DFT results

At the r²SCAN level, Al2O3 in R-3c (corundum-type structure, in tension along [2-1-10], other stresses relaxed) (remark: past the first instability in r2SCAN) shows a bond distance r_Al–O (bond with the largest elongation, ε_tensile = 15%) of 2.126 angstrom, a bond distance r_Al–O (bond with the largest elongation, ε_tensile = 17.5%) of 2.193 angstrom and a bond distance r_Al–O (bond with the largest elongation, ε_tensile = 20%) of 2.265 angstrom.